Simulation summary

r2SCAN+rVV10 gives pyridine adsorbed on clean GaP(110) (intact molecule, surface coverage 0.80 nm^-2) a shortest bond from adsorbate N to surface Ga of 2.08 Å.